Calculations on monoclinic C15H17BrN2O4 (P21, no. 4) with r2SCAN+rVV10 yield an energy separation ΔE to the next valence band of 0.00 eV.

Calculations on LaZnCl5 (C2/c) with r2SCAN+rVV10 yield an energy separation ΔE to the next valence band of 0.00 eV.

Calculations on monoclinic YTiNbO6 (P21/c, no. 14) with r2SCAN yield an energy separation ΔE to the next valence band of 0.00 eV.

Calculations on cubic K3TeO4F (P-43m, no. 215) with r2SCAN yield an energy separation ΔE to the next valence band of 0.00 eV.

With r2SCAN+rVV10, we obtain for triclinic C11H14N2OS (P-1, no. 2) an energy separation ΔE to the next valence band of 0.01 eV.

Calculations on cubic Fr2NaScBr6 (Fm-3m, no. 225) with r2SCAN+rVV10 yield an energy separation ΔE to the next valence band of 0.00 eV.

With r2SCAN+rVV10, we obtain for rhombohedral KTlAl2Cl8 (R-3, no. 148) an energy separation ΔE to the next valence band of 0.00 eV.

With r2SCAN, we obtain for monoclinic KLiTlF5 (C2/c, no. 15) an energy separation ΔE to the next valence band of 0.00 eV.

With r2SCAN+rVV10, we obtain for Cs2Rb2BeAs2 (R-3m) an energy separation ΔE to the next valence band of 0.23 eV.

With r2SCAN, we obtain for orthorhombic Li2SiSeS2 (Cmc21, no. 36) an energy separation ΔE to the next valence band of 0.00 eV.

Calculations on K8TiP4 (Fd-3m) with r2SCAN+rVV10 yield an energy separation ΔE to the next valence band of 0.00 eV.

Calculations on rhombohedral Na2CaPbBr6 (R3, no. 146) with r2SCAN+rVV10 yield an energy separation ΔE to the next valence band of 0.46 eV.